Calculated properties

- wurtzite AlN (P63mc), Ti on Al's site next to interstitial H, net spin 0 μB at charge 0 and 1 μB at charge -1: DD-r²SCAN (remark: such values missed their lab check) Franck–Condon shift dFC in charge state 0, from the geometry of charge state -1 0.80 eV, Huang–Rhys factor on the q = 0 potential energy surface, starting from the q = -1 structure 9.1, effective phonon frequency ħΩ for charge state 0 in the 0/-1 configuration coordinate diagram 83 meV, Franck–Condon shift dFC in charge state -1, from the geometry of charge state 0 0.81 eV, Huang–Rhys factor on the q = -1 potential energy surface, starting from the q = 0 structure 9.5, effective phonon frequency ħΩ for charge state -1 in the 0/-1 configuration coordinate diagram 79 meV
- HZO (Pc), interstitial H adjacent to Ta at the Hf position, polar orthorhombic phase, Hf and Zr in alternate (001) planes, charge +1, spin 1/2, about C1 symmetry, nucleus: O with 1 Hf at 2.12 Å, 2 Zr at 2.15 to 2.23 Å and 1 Ta at 2.22 Å, 2.22 Å from the atom with the most spin: r²SCAN on HSE06 geometries (remark: this charge is never the stable one) ¹⁷O NQCC 0.79 MHz, N↑ − N↓ in the atom's Voronoi cell 0.036 electrons
- reaction Ti(N(CH3)2)4* + H* → Ti(N(CH3)2)3* + HN(CH3)2* on Si/Ti-terminated C54-TiSi2(131) (axes a < b < c): RPBE//rev-vdW-DF2 (remark: only an estimate, as no saddle converged) ΔE‡ from the separately adsorbed reactants 0.42 eV
- gaseous InMe2(PH3), name: dimethyl(phosphine)indium: G0W0@ωB97X-D3(BJ)//ωB97X-D3(BJ) (remark: not checked against measurements) vertical ionization energy from occupied level 1 (counted from the HOMO, degenerate levels as one) 6.2 eV, vertical ionization energy from occupied level 2 (counted from the HOMO, degenerate levels as one) 8.6 eV, vertical ionization energy from occupied level 3 (counted from the HOMO, degenerate levels as one) 9.0 eV, vertical ionization energy from occupied level 4 (counted from the HOMO, degenerate levels as one) 10.1 eV, vertical ionization energy from occupied level 5 (counted from the HOMO, degenerate levels as one) 10.4 eV, vertical ionization energy from occupied level 6 (counted from the HOMO, degenerate levels as one) 12.7 eV
- gas-phase reaction Hf(CH3O)2(OH)2 + H2O → Hf(CH3O)(OH)3 + CH3OH: ωB97X-D3(BJ) ΔSr(T = 298 K, P = 1 bar) 16.8 J/(mol K), zero-point energy correction to the reaction enthalpy 1.6 kJ/mol
- MoO2(acac)2 adsorbed on Mo(321) precovered with 9.0 NH per nm², 1.67 nm² cell, acac: acetylacetonate: optB88-vdW//rev-vdW-DF2 (remark: the same calculation in rev-vdW-DF2 missed its lab check on clean surfaces; the layer rearranges into a higher form than its reference, and a lower one may exist; an adsorbed state may be short-lived; the search may have missed a lower arrangement of the layer; it binds differently on the clean surface) ΔΔE_ads vs. clean surface (positive = weaker binding) 3.09 eV
- the reaction 3 NiSi(s) + Ni(PF3)4(g) → 2/3 Ni5P4(s) + 2/3 NiP2(s) + 3 SiF4(g): r²SCAN+rVV10//rev-vdW-DF2 (remark: this method missed its lab check, putting depositions too far uphill) free energy change of the reaction at 200 °C, 1 bar of each gas -10.70 eV, free energy change of the reaction at 300 °C, 1 bar of each gas -10.94 eV, free energy change of the reaction at 400 °C, 1 bar of each gas -11.18 eV
- amorphous In-Ga-Zn oxide (In:Ga:Zn = 3:2:1), O atom (bonded to 3 In; 3.42 Å from the defect) at interstitial H (charge -1; as a hydroxyl; nearest metals Ga at 2.4 Å, In at 2.7 Å, Ga at 2.8 Å, Ga at 3.0 Å and Ga at 3.0 Å): DFT (r2SCAN) (remark: not checked against measurements; a learned potential made the glass; metals trap two of the electrons, and in HSE06 such forms are almost never as stable as charge +1; without the cell's charged background, about 0.2 eV higher per unit of positive charge; with the core hole its sign may differ) initial-state O 1s core-level shift (CLS) from the mean O binding energy in the defect-free film -0.20 eV, initial-state oxygen 1s core-electron binding energy minus that of the same atom without the defect 0.02 eV
- OH-terminated α-cristobalite SiO2(101) with 4.9 single Si-OH groups per nm², band of the O-H stretch of OH bonded to Hf (the 2nd highest in wavenumber of 3 such; one mode per cell) at the reacting site before the step Hf-O-H* + TiCl4 → Hf-O-TiCl3* + HCl (earlier: HfCl4 binds at O-H and loses Cl as HCl, then H2O replaces the grafted group's Cl with OH, releasing HCl (three times)), lateral cell size 1.6 nm²: r²SCAN+rVV10 (remark: such values missed their lab check in r2SCAN+rVV10) harmonic frequency 3852 1/cm, ν_anh (Morse estimate) 3667 1/cm, vibrational wavenumber in the harmonic approximation with hydrogen exchanged for deuterium 2806 1/cm
- Al(CH3)2Cl on Al/Ni-terminated NiAl(110) with preadsorbed acac (2.4 nm⁻²), 1.64 nm² cell, acac: acetylacetonate: rev-vdW-DF2 (remark: this method missed its lab check on clean surfaces; the clean surface's cell may differ in width) ΔΔE_ads vs. clean surface (positive = weaker binding) 0.07 eV
- clean GaAs(110), reaction PH3(g) → PH2* + H* (dissociative adsorption; PH2 goes to the Ga atom and H to the Bi atom) at two bonded surface atoms (bare Ga and bare Bi), 1.35 nm² cell: r²SCAN+rVV10 zero-point energy correction to the activation energy from the adsorbed state -0.14 eV, ZPE contribution to the saddle-point energy relative to the separated reactants -0.06 eV, zero-point vibrational contribution to ΔE_ads in the pre-reaction state 0.08 eV, ZPE correction to the reaction energy, separated reactants → product 0.00 eV
- the gas-phase protolysis SiF2(CH3)2 + HF → SiF3CH3 + CH4: PW6B95-D3(BJ)//ωB97X-D3(BJ) (remark: the same calculation in ωB97M-V missed its lab check on activation energies) activation enthalpy at 298 K relative to the separated reactants on the singlet surface 129.6 kJ/mol
- 2H-WS2 (P63/mmc) with Sb on 2.08% of the S sites (7.7×10²⁰ cm⁻³), bulk layered crystal, periodic array of neutral dopants, at the undoped r2SCAN+rVV10 lattice, no spin-orbit coupling: r²SCAN on r²SCAN+rVV10 geometries (remark: not checked against measurements) Fermi energy below the valence band edge for jellium doping of the pure host to the same hole density 0.423 eV
- diplatinum silicide (I4/mmm), freestanding 0.77-nm-diameter nanowire oriented along the [100] direction, wire stoichiometry Pt8Si4, 12 atoms in the 1D unit cell: DFT (r2SCAN) (remark: this method missed its lab check on elements' work functions) work function 4.73 eV
- the gas-phase abstraction MoCp2Cl2 + H → MoCp2Cl + HCl: r²SCAN-D4 on a saddle from the learned potential OrbMol-v2 (remark: not checked against measurements; DFT didn't confirm this saddle) electronic energy of the doublet transition state relative to the separated reactants 10.7 kJ/mol
- amorphous In-Ga-Zn-O (In:Ga:Zn = 4:1:1), In atom (bonded to 6 O; 3.91 Å from the defect) at an O vacancy holding one H (charge -1; as H on metal; the missing O was bonded to 2 In, 1 Ga and 1 Zn; nearest metals In at 1.7 Å, Ga at 1.8 Å, Zn at 2.3 Å, In at 2.5 Å and Zn at 3.8 Å): DFT (r2SCAN) (remark: such values missed their lab check, which had only other elements; a learned potential made the glass; metals trap two of the electrons, and in HSE06 such forms are almost never as stable as charge +1) ¹¹⁵In NMR quadrupolar coupling parameter C_Q -92 MHz, EFG tensor asymmetry 0.82
- ZnO with 8.33% cation-site Ca doping in the layered-hexagonal (h-BN-type) phase, layers held planar, epitaxially strained to the (0001) plane of the wurtzite phase at +2% biaxial strain, single Zn44Ca4O48 SQS: HSE06 on r²SCAN+rVV10 geometries (remark: not checked against measurements) anion-aligned VBM shift from the wurtzite film 0.07 eV, conduction band offset (this phase's CBM minus the wurtzite film's, aligned on the anions) 0.37 eV
- gaseous InCl2(iPr-amd), name: dichloro(N,N'-diisopropylacetamidinato)indium: G0W0@ωB97X-D3(BJ)//ωB97X-D3(BJ) vertical ionization energy from occupied level 1 (counted from the HOMO, degenerate levels as one) 8.6 eV
- reactant complex (RC) for the abstraction Ta(CH3)3Cl2(g) + O(g) → Ta(CH2)(CH3)2Cl2(g) + OH(g), 2S+1 = 3: PBE0-D3(BJ)//ωB97X-D3(BJ) (remark: not checked against measurements) ΔH(298 K) relative to separated reactants -268.0 kJ/mol
- CoCp2 adsorbed on Co/Si-terminated CoSi(100) precovered with 10.2 H per nm², simulation cell of 1.56 nm² in the surface plane: rev-vdW-DF2 (remark: this method missed its lab check on clean surfaces; includes a transfer of charge that depends on the cell, and is probably overstated) binding energy to the surface (negative if bound) -1.22 eV
- the aqueous cleavage of the B-O bond of [BF3-OSiH3]⁻ (a cluster model of borosilicate glass) by OH⁻, 3 further explicit waters, etchant at 1 mol/L, direct path with no adduct: ωB97M-V/C-PCM//B3LYP-D4 (remark: this method missed its lab check; continuum solvation is poor at so high a charge) ΔGRC relative to isolated reactants (T = 25 °C) 36.8 kJ/mol, TS ΔG relative to infinitely separated reactants, B-O bond formation, B-O bond cleavage and H transfer, 25 °C 201.7 kJ/mol, ΔG(separated reactants → product complex) at 25 °C 4.4 kJ/mol
- Ti in fcc Ir (at the Σ3 (112)[1-10] STGB), on Ir sites, solute coverage 2.76 atoms/nm²: LAK + Landauer transport (remark: the same calculation in r2SCAN missed its lab check on pure metals' clean boundaries; the solute hardly binds there; the solute's site lies off the boundary plane; may not be converged) solute-induced increase in specific grain boundary resistance 0.151 fΩ m², area-specific resistance 0.754 fΩ m², mean reflection coefficient for electrons 59.8 %, area-normalised Landauer conductance, G/A 0.7927 ×10¹⁵ S/m²
- O interstitial defect in amorphous In2O3, site whose q = 0 relaxed structure is a peroxide, In–O distances 2.21 and 2.42 Å to one O and 2.25, 2.32 and 2.56 Å to its partner: HISS (remark: a learned potential made the glass; not checked against measurements, and a related check on crystals missed; one site in one model) E_CBM - E(2−/0) 1.32 eV, E(2−/0) - E_VBM 1.51 eV
- Mg-substituted polar orthorhombic HfO2 with Mg on 3.12% of cation sites, having compensating vacancies on 1.56% and uncompensated vacancies on 3.12% of its O sites, unstressed, disorder represented by a single Hf31MgO61 quasirandom cell: DFT-PBEsol (remark: not checked against measurements) bulk modulus (Voigt–Reuss–Hill average) 207 GPa, GH 102 GPa
- ZnF2(110) with an extra ZnF2 formula unit, ligand transfer F* + HCl → Cl* + HF, which hands Cl to the added Zn atom (originally bonded to 5 F), lateral cell area of 1.65 nm²: rev-vdW-DF2//r²SCAN+rVV10 (remark: not checked against measurements; the product has a lower form) energy of the separated products relative to the most strongly bound state found 0.96 eV
- bare GaP(110), etch step (*Cl)(*PCl)GaCl2 → the surface without it + GaCl3(g) (GaCl3 leaving; once the site has reacted with 3 Cl2), 1.25 nm² cell: ωB97M-V//r²SCAN+rVV10 (remark: not checked against measurements) reaction energy to the separated products 1.26 eV
- reconstructed fluorinated monoclinic HfO2(-111) surface bearing F, after adsorption of 0.8 HF/nm², removal of one surface atom as HfF4(g), lateral cell area of 1.31 nm²: RPBE//r²SCAN+rVV10 (remark: not checked against measurements; a rebuilt layer, which a real surface needn't reach; an upper bound) lowest removal energy found among the sites, with any ligands supplied by the surface 0.75 eV
- Al(C2H5)Cl2 adsorbed on Al/Cu-terminated η2-CuAl(001) (axes b < c < a): rev-vdW-DF2 vibrational zero-point energy change accompanying adsorption 0.01 eV, net Bader charge of the adsorbate -0.39 e, adsorption-induced work function shift Δφ for a surface area of 1.23 nm² per adsorbate 0.11 eV, largest harmonic frequency of the adsorbed species 2979 1/cm
- clean aluminum (111) surface, ordered monolayer of the phosphonic acid C18H39O3P (R-PO(OH)2 → RPO3* + H2, R = octadecyl), 1-molecule cell, 4.84 molecules/nm²: rev-vdW-DF2 (remark: this kind of calculation missed its lab check; the molecules pull a cation off the surface, and may etch it) d_SAM (top uncoated-surface atom to top adsorbate atom, excl. H) 23.2 Å
- aqueous [Au(C2H8N2)(OH)(H2O)]²⁺, square planar, singlet, ligand bound by 2 amine N; ligand, in any protonation state: ethylenediamine: B3LYP-D4/C-PCM with no outer waters shortest amine N–Au bond 2.023 Å, longest gold–amine N bond length 2.073 Å, Au–OH bond length 1.974 Å, Au–O distance to the aqua ligand 2.067 Å
- A-lanthana, Sr at the La position adjacent to Hf at the La position, charge +1, spin 1/2, about C1 symmetry, nucleus: O with 1 Hf at 2.01 Å and 3 La at 2.52 to 2.81 Å, part of the defect, 2.42 Å from the atom with the most spin: DD-PBE0 on HSE06 geometries (remark: a lower, rearranged state exists) isotropic ¹⁷O HFCC -39.7 MHz, ¹⁷O dipolar hyperfine coupling T (A∥ = a_iso + 2T) -37.2 MHz, ¹⁷O NQCC -3.73 MHz, N↑ − N↓ in the atom's Voronoi cell 0.228 electrons
- gas-phase ion-pair formation e⁻ + Ni(vtms)(CO)3 → Ni(CO)3⁻ + SiMe3(vinyl)⁺ + e⁻, vtms: vinyltrimethylsilane: ωB97M-V//ωB97X-D3(BJ) (remark: not checked against measurements; the double hybrid and the other functionals disagree) reaction threshold energy from thermochemistry at 0 K 8.95 eV